vapor-phase conversion of Sn(CH3)4 and SiH2Cl2 into Sn(CH3)3Cl and SiH2ClCH3 by exchange of ligands by PW6B95-D3(BJ)//ωB97X-D3(BJ) (remark: not checked against measurements) -> reaction enthalpy at 298 K -44.8 kJ/mol
elementary step Al(CH3)2* → Al(CH3)* + CH3* on the (10-11) surface of Ni2Al3 by non-spin-polarized r²SCAN+rVV10//rev-vdW-DF2 (remark: the same calculation in rev-vdW-DF2 missed its lab check; these minima needn't be the lowest) -> forward barrier from the local minimum just before the transition state 0.056 eV, reverse barrier from the local minimum just after the transition state 0.076 eV
β-Si3N4(0001) with NH2 and NH coverages of 6.0 and 6.0 nm⁻², band of the free N-H stretch of hydrogen-bonded NH2 bonded to Hf and Si (the lower in wavenumber of 2 such; one mode per cell) at the reacting site before the step N-H* + N-Hf(NH2)3* → (N)2Hf(NH2)2* + NH3 (earlier: HfCl4 binds at N-H and loses Cl as HCl, then NH3 replaces the grafted group's Cl with NH2, releasing HCl (three times)), 1.5 nm² supercell by r²SCAN+rVV10 -> mean length of the stretching bonds 1.018 Å, Cartesian force constant between the bond's two atoms (along the bond) 39.4 eV/Å²
single Cr adatom at a densely packed step edge of Ir(100) by GGA-PBEsol -> energy at the step's foot relative to the terrace -0.389 eV
first intermediate in the aqueous cleavage of the Si-O bond of Si(OH)2-O in the ring Si(OH)2O(SiH2O)4 (a cluster model of SiO2) by HF with HCl, 3 further explicit waters, etchant at 1 mol/L, its parts already together, associative path; at this point: adduct by B3LYP-D4/C-PCM -> Si-O distance (bond to the leaving group) 1.776 Å, Si-F distance (new bond) 1.723 Å, angle between the new bond and the bond to the leaving group 178 degrees
zirconium impurity at the (11-23)[1-100] symmetric tilt boundary in hexagonal close-packed ruthenium, lowest-energy site, one solute atom per 0.83 nm² by r2SCAN meta-GGA -> shortest Zr-Ru distance from the solute 2.72 Å, Bader charge of the Zr solute 1.63 e, Voronoi volume of the Zr solute 16.4 Å³
amorphous In-Ga-Zn-O (In:Ga:Zn = 2:3:1), O atom (bonded to 2 In and 2 Zn; 3.95 Å from the defect) at an O vacancy (charge 0; the missing O was bonded to 1 In, 2 Ga and 1 Zn; nearest metals In at 1.6 Å, Ga at 1.7 Å, Ga at 2.3 Å, Zn at 2.8 Å and Ga at 3.4 Å) by r2SCAN meta-GGA (remark: not checked against measurements; a learned potential made the glass; with the core hole its sign may differ) -> initial-state O 1s binding-energy shift (relative to its element's mean in the defect-free film) -0.05 eV, initial-state O 1s binding-energy shift (relative to the same atom without the defect) 0.01 eV
cassiterite (tin(IV) oxide), Mg(i) center, direction-averaged, defect charge +2, carrier-phonon scattering not included by r²SCAN + T-matrix and Boltzmann transport (remark: this method missed its lab check on dopants that give free carriers; the defect's scattering is probably a little low) -> threshold defect concentration (lowering the lattice thermal conductivity at 300 K by 10%) 1.9e+19 cm⁻³, threshold defect concentration (lowering the lattice thermal conductivity at 300 K by 50%) 2.8e+20 cm⁻³
monoclinic HfO2 [P21/c], Sr on Hf's site next to a vacancy of O, on the O site with 3 Hf neighbours at a mean 2.08 Å, net spin 1 μB at charge +1 and 0 μB at charge 0 by DD-r²SCAN (remark: one charge is never the lowest (negative U); such values missed their lab check) -> vertical emission energy if radiative (electron capture at charge +1) 4.23 eV
amorphous In-Ga-Zn-O (In:Ga:Zn = 3:2:1), O atom (of a hydroxyl; neighbours In at 2.09 Å (which has 5 O), In at 2.19 Å (6 O); H at 0.985 Å; 0.98 Å from the defect) at interstitial H (charge +1; as a hydroxyl; nearest metals In at 2.5 Å, In at 2.7 Å, In at 2.7 Å, In at 2.9 Å and Ga at 2.9 Å), 1 eV broadening, energies calibrated against the measured ZnO peak by LAK with a full core hole on r²SCAN geometries (remark: not checked against measurements; a learned potential made the glass) -> peak cross-section of the O K-edge absorption (1st of 3 peaks) 1.03 Mb, peak cross-section of the O K-edge absorption (2nd of 3 peaks) 1.32 Mb, peak cross-section of the O K-edge absorption (3rd of 3 peaks) 0.33 Mb
osmium monosilicide [#221], free-standing 0.73 nm thick (100) film, conduction along [011] at 300 K, 5 layers of atoms, each face ending in silicon by r2SCAN meta-GGA (remark: not checked against measurements; a lower magnetic state may have been missed; magnetic here, unlike the bulk, perhaps spuriously; functionals differ widely on its moments; another spin state competes) -> ballistic conductance per width (Fermi level shifted by -0.2 eV) 5.10 G₀/nm, ballistic conductance per width (Fermi level shifted by -0.1 eV) 4.66 G₀/nm, ballistic conductance per width (Fermi level shifted by +0.1 eV) 5.21 G₀/nm, ballistic conductance per width (Fermi level shifted by +0.2 eV) 6.25 G₀/nm
4H-SiC(0001):H (1 H per top Si), etch step (*C)3SiH + Cl(g) → (*C)3Si• + HCl(g) (Cl• taking H), 0.98 nm² supercell by r²SCAN+rVV10 (remark: on the hexagonally stacked one of this polytype's two terraces) -> calculated gap of the thin slab with its surface states (before the step) 2.84 eV, calculated gap of the thin slab with its surface states (after the step, with any gaseous product gone) 1.74 eV